Computed values

r2SCAN meta-GGA run on rhombohedral BaNi3 (R-3m) finished: V/N = 19.2 Å^3/atom